First-principles data

Formula & Space group & Case & Functional & Calculated direct band gap [eV] \\
\hline
AlIn₄N₂As₃ & R3m & (112̄0) surface plane, 5.9 Å film & GGA-PBEsol & 0.621 \\